DFT results

compound & symmetry & case & theory & net spin moment [μB per atom] & observed \\
\hline
ordered VOI$_{0.5}$Br$_{1.5}$ & P1, no. 1 & - & HSE06 & 0.25 & - \\
Heusler ScCo$_{2}$Sn & - & under 10 GPa pressure & HISS & 0.76 & ScCo2Sn (Fm-3m) at ambient pressure: saturation moment per atom 0.255 μB (at 4.2 or 5 K) \\